First-principles data

* LiCaP in Pnma: AFQMC on cohesion (against r2SCAN) change in cohesive energy on going from DFT to auxiliary-field QMC -0.07 eV atom⁻¹
* Fe₄Ba₄O₁₁ in P1: r2SCAN+U E_form -2.3 eV atom⁻¹
* SnLaCa₂Si in Cmcm, no spin: r2SCAN+rVV10 mean atomic volume 28 Å^3/atom
* MoTaN in P4/nmm: r²SCAN G 184 GPa, Young's modulus of elasticity 465 GPa